- PdIn₂GeTe₅ [No. 4]: r2SCAN+rVV10 mass density 6.13 g/cm³, signed distance to the hull of all other phases (positive above) 68 meV per atom, cohesive energy per atom 3.22 eV/atom, density of states at the Fermi level 0.27 per eV per atom
- HoCdMnScO6 [R3]: r2SCAN+U mass density 6.84 g/cm³
- SrNb₂O₅ [No. 10]: r2SCAN meta-GGA mass density 5.53 g/cm³, signed distance to the hull of all other phases (positive above) 19 meV per atom, cohesive energy per atom 6.62 eV/atom, density of states at the Fermi level 0.15 per eV per atom
- Nd(CO3)2 [C2/c]: r2SCAN meta-GGA mass density 4.09 g/cm³, signed distance to the hull of all other phases (positive above) 112 meV per atom, density of states at the Fermi level 0.28 per eV per atom